formula, space group, case, method, formation energy [eV/atom], expt.
LuCuTe2, P3m1, -, r²SCAN+rVV10, -0.96, -
C2N2Se, Cmcm, -, r²SCAN+D4, 0.71, -
ErAl3O6, C2/c, -, DFT-PBE, -3.13, -
Rb3Mo2Cl9, R3m, -, r²SCAN+rVV10, -1.78, -
TiAsSe, Immm, -, DFT-r2SCAN, -0.98, -
GdMnB4, Cmmm, -, DFT-r2SCAN, -0.61, -
Rb3Mn2F9, C2, -, r²SCAN+U+rVV10, -2.95, -
Li4Ga3H12(BH4), Pmm2, -, DFT-r2SCAN, -0.18, -
HgIn2SiTe4, I-42m, -, r²SCAN+rVV10, -0.16, -
K2Pb(SO4)2, R-3m, -, DFT-HSE06, -1.74, -
antifluorite Li2Se, Fm-3m, -, r²SCAN+rVV10, -1.42, formation enthalpy = -434.1 kJ/mol (298.15 K)
Sr2ZnO2Br2, I4/mmm, -, HSEsol, -2.30, -
BaPt(CN)4, C2/m, non-spin-polarized, DFT-r2SCAN, -0.25, -
SrAl2ThO6, I4/mmm, -, DFT-PBEsol, -3.34, -
NaTa3N5, Cmcm, -, DFT-r2SCAN, -1.17, -
Rb2GeBr6, Fm-3m, -, DFT-r2SCAN, -1.25, -
Cu3Mn3O8, C2/m, -, DFT-r2SCAN, -1.52, -
Na2CuFe3O8, Pm, -, DFT-r2SCAN, -1.43, -
AlPCl8, P-4, -, DFT-PBE, -1.08, -
CsAcCdTe3, Cmcm, -, DFT-PBE, -1.17, -
RbKLuTaO5, P4/nmm, -, DFT-r2SCAN, -2.88, -
β-LiFePO4, -, -, r²SCAN+U, -2.35, "LiFePO4 (triphylite, Pnma): formation enthalpy = -1616 kJ/mol (298 K)"
LiTaWO6, Ima2, -, DFT-PBE, -2.41, -
Cu3Si2S6, P1, no spin, DFT-PBE, -0.44, -